Formula	Symmetry	Theory	Remark	Heat of formation [eV per atom]	measured
orthorhombic Zr3N4	-	GAM	-	-0.9	-
V2Cr3	I4/mmm, #139	DFT (LDA)	doubtful: it includes the strain energy of another functional's geometry	-0.1	-
CaInBr3	R3m, #160	RPA@r2SCAN	-	-1.7	-
CoNiGa2	Pm, #6	PET-OMat-S (machine-learned potential)	-	-0.2	-
MoCoSi	Pnma	hybrid DFT (HSE06)	doubtful: it includes the strain energy of another functional's geometry	-0.3	-
Mn2Ni3	I4/mmm, #139	BEEF-vdW	not the ground state; doubtful: it includes the strain energy of another functional's geometry	-0.1	-
VMnFeMg	P-43m, #215	PET-OMat-S (machine-learned potential)	-	0.1	-
VSn3Se8	P-3m1, #164	rev-vdW-DF2	-	-0.4	-
Pb2ZrTiO6	P4/mmm, #123	DFT (r2SCAN)	-	-2.6	-
RuCuAl2	P4/mmm, #123	WC	-	-0.5	-
Re3Ge	Pm-3n	MACE-MPA-0 (machine-learned potential)	-	0.4	-
CoPt12Ni3	P4/mmm, #123	MACE-MPA-0 (machine-learned potential)	-	-0.1	-
Pt3Au	Cmmm, #65	hybrid DFT (HSE06)	doubtful: it includes the strain energy of another functional's geometry	0.0	-
Cu3PSe4	Pmn21	PET-OMAD-S (machine-learned potential)	-	-0.2	-
WTi2O6	C2	DFT (LDA)	doubtful: it includes the strain energy of another functional's geometry	-2.7	-
Al3S2	R-3m, #166	hybrid DFT (HSE06)	-	-0.4	-
Ba2Pt4CuGe3	P-4m2	DFT (PBEsol)	-	-0.7	-
Cu2MnZrS4	Fmm2, #42	mBEEF	doubtful: it includes the strain energy of another functional's geometry	-0.9	-
CaTcF6	Fm-3m, #225	GAM	-	-2.7	-
Pd5P	Cmme, #67	DFT (r2SCAN)	-	-0.1	-
chalcopyrite CuInTe2	-	mBEEF	-	-0.4	formation enthalpy -107.1 kJ/mol, or -0.2775 eV/atom
Li2InBS4	Ama2, #40	PET-MAD-S 1.6 (machine-learned potential)	-	-1.0	-
Cs2CaMn2Te4	C2/m, #12	DFT (r2SCAN)	not the ground state	-1.2	-
SrWAs3	C2/m, #12	DFT (PBEsol)	-	-0.2	-
In7NP6	I-4m2, #119	PET-MAD-S 1.6+D3(BJ) (machine-learned potential)	-	-0.3	-
La4PdAg3	Pmm2, #25	SevenNet-l3i5 (machine-learned potential)	-	-0.4	-
Au3AgBi2In2	Fmmm, #69	DFT (r2SCAN)	doubtful: it includes the strain energy of another functional's geometry	0.1	-
Hf2VSi2Ge	Cmmm, #65	hybrid DFT (HSE06)	-	-0.4	-
Hf3GaC	Cmcm	hybrid DFT (HSE06)	doubtful: it includes the strain energy of another functional's geometry	-0.8	-
MgMo5Se8	F-43m	MACE-MPA-0 (machine-learned potential)	-	-0.3	-
Mo2ZnC	R-3m	vdW-DF	-	0.0	-
UPd2Si2	I4/mmm, #139	DFT (r2SCAN)	-	-0.7	-